Calculated properties

According to r²SCAN, TiTaW3 (Cm) has a theoretical band gap including spin-orbit coupling of 0.00 eV.